Calculated properties

| Formula | Symmetry | System | Theory | Remark | Activation energy of diffusion at a fixed vacancy concentration [eV] |
|---|---|---|---|---|---|
| NbSi2 | P6222 | Li migration by the vacancy mechanism, on Si's site, paired with a vacancy of Si | optB86b-vdW on r²SCAN geometries | the same calculation in r2SCAN missed its lab check | 0.66 |
| AlRu | Pm-3m, cubic | vacancy-mediated migration of La, on the Al sublattice, in a pair with one Al vacancy | RPBE on r²SCAN geometries | the same calculation in r2SCAN missed its lab check; a structure wasn't relaxed in its final electronic state; an upper bound; the vacancy wasn't relaxed in its final electronic state | 2.52 |
| TiSi | Pnma | Nb migration by the vacancy mechanism, on Ti's site, paired with a vacancy of Ti, axes b < c < a | RPBE on r²SCAN geometries | the same calculation in r2SCAN missed its lab check | 3.56 |
| C2SiTi3 | P63/mmc, hexagonal | vacancy-mediated migration of K, on the Si sublattice, in a pair with one Si vacancy | PBEsol on r²SCAN geometries | the same calculation in r2SCAN missed its lab check | 0.97 |